At the r²SCAN+rVV10 level, NiRu3Ga4 (Pmmm) shows a bulk elastic modulus of 218 GPa.
At the HSE06 hybrid DFT level, LuAM (LuAM) shows a computed lowest direct bandgap of 5.82 eV.
According to HSE06+D3, Pb2Sb2S5 (Pnma) has a formation energy of -0.44 eV per atom.
At the r2SCAN meta-GGA level, a (131)-oriented V5C2 surface (C2/m) shows a work function Φ of 3.70 eV.
At the r²SCAN+U level, CaHoV2O6 (Pc) (remark: 4f moments left out) shows a magnetic moment of 0.30 Bohr magnetons per atom.
At the ensemble Monte Carlo (on r²SCAN's valleys corrected by HSE06) level, HgCd2O3 (R-3m) (remark: with imaginary phonons left out, with the atoms held under strain) shows a (v_peak − vd(2E_peak))/v_peak for electrons at 600 K of 37 %, a peak drift velocity vp of electrons at 600 K of 1.647 10⁷ cm/s, an applied field at 600 K needed to bring electrons to 90% of their highest drift velocity of 120 kV/cm, a μe along the field (Monte Carlo, 600 K) of 130 cm2/V·s, a field strength at which the electron velocity peaks at 600 K of 150 kV/cm and a mean electron energy ⟨E⟩ (F = 100 kV/cm, T = 600 K) of 0.173 eV.
According to DEVSIM, from AMSET on r²SCAN's bands, Sr2AuSb (Fm-3m) (carriers: electrons, level: amset, length: 16, thickness: 5, oxide: 1, gates: 2, supply: 0.7, off: -8) (remark: with a gap too narrow to bar tunnelling) has an on-state current of the n-type transistor of 932 μA/μm.
According to r²SCAN+rVV10, Cu2BeSiS4 (I-4) has a r2SCAN Boltzmann-transport lattice thermal conductivity κl along the best-conducting direction at room temperature of 8.50 W/(m K).